DFT results

Q: What does r2SCAN give for 197Au Mössbauer spectroscopy of SrMg₃Au₃ [P6₃/m, No. 176]?
A: The ΔE_Q(Au) is 3.08 mm/s, the EFG V_zz (Au) is 28.8 ×10²¹ V/m² and the (V_xx − V_yy)/V_zz at the Au site is 0.22.

Q: What does r²SCAN + SOC give for La₃MnFe₈ [R3m, No. 160]?
A: The m_orb(Mn) for M ∥ c is -0.005 μB and the Mn orbital magnetic moment (spin quantization axis along a) is 0.000 μB.

Task: estimate the r²SCAN + SOC result for LaCoNiP₂ [I4̄m2, No. 119].
Answer: magneto-crystalline anisotropy energy density K_MCA 0.14 MJ/m³, magnetocrystalline anisotropy (MCA) 0.072 meV per magnetic atom, magnetic anisotropy field H_K 1.4 T, magnetic hardness parameter κ 1.69 and upper bound on (BH)_max 13 kJ/m³

Task: estimate the r²SCAN shifted to the HSE06 gap result for AgTiMoO₆ [P1, No. 1].
Answer: 589 nm refractive index 2.00

Q: What does r2SCAN give for a neutral vacant Sn site in Co₂₁Sn₂B₆ [Fm3̄m, No. 225] (in the tin-rich limit) (remark: ends as Co on Sn's site, 4.5 Å from a vacancy of Co)?
A: The ΔE_f is 1.0 eV.

Q: What does r2SCAN give for AuIrS2 [P2/c]?
A: The absolute value of the nuclear quadrupole coupling constant of iridium is 271 MHz and the frequency of the uppermost Ir NQR line is 138 MHz.

Q: What does HSE06 give for a vacant Te site in BaCuScTe₂Se [Cmcm, No. 63] (remark: further charges may be stable)?
A: The transition level (+2/0) above E_v is 0.75 eV and the transition level (+2/0) below E_c is 0.27 eV.

Task: estimate the r²SCAN+rVV10 result for Pd(SO₄)₂ [C2/m, No. 12] (at 600 kelvin).
Answer: intragrain lattice thermal conductivity along a for a grain size of 100 nm 1.1 W/(m·K), b-axis lattice thermal conductivity of a single 100 nm grain 0.40 W/(m·K) and phonon thermal conductivity in the c direction inside one 100 nm grain 7.1 W/(m·K)